Task: estimate the r2SCAN + SOC result for electrons in RbLiSO4 (P21/c).
Answer: thermoelectric power (TEP) at 900 K with doping of 1e+18 per cubic centimetre -566 μV/K, thermoelectric power (TEP) at 900 K with doping of 1e+19 per cubic centimetre -369 μV/K and thermoelectric power (TEP) at 900 K with doping of 1e+20 per cubic centimetre -183 μV/K

Task: estimate the HSE06 + SOC result for holes in the valence band of BaIrIn₄ (Pmma, #51).
Answer: thermoelectric power (TEP) at 900 K with doping of 1e+18 per cubic centimetre 13 μV/K, thermoelectric power (TEP) at 900 K with doping of 1e+19 per cubic centimetre 13 μV/K, thermoelectric power (TEP) at 900 K with doping of 1e+20 per cubic centimetre 13 μV/K and thermoelectric power (TEP) at 900 K with doping of 1e+21 per cubic centimetre 11 μV/K

Task: estimate the HSE06 + SOC result for electrons as charge carriers in Ca₃LaP₂N (Immm, #71).
Answer: thermoelectric power (TEP) at 900 K with doping of 1e+18 per cubic centimetre -542 μV/K, thermoelectric power (TEP) at 900 K with doping of 1e+19 per cubic centimetre -346 μV/K, thermoelectric power (TEP) at 900 K with doping of 1e+20 per cubic centimetre -167 μV/K and thermoelectric power (TEP) at 900 K with doping of 1e+21 per cubic centimetre -84 μV/K

Task: estimate the HSE06 + SOC result for holes in the valence band of tetragonal Ru₂Si₃.
Answer: thermoelectric power (TEP) at 900 K with doping of 1e+18 per cubic centimetre 475 μV/K, thermoelectric power (TEP) at 900 K with doping of 1e+19 per cubic centimetre 347 μV/K, thermoelectric power (TEP) at 900 K with doping of 1e+20 per cubic centimetre 177 μV/K and thermoelectric power (TEP) at 900 K with doping of 1e+21 per cubic centimetre 88 μV/K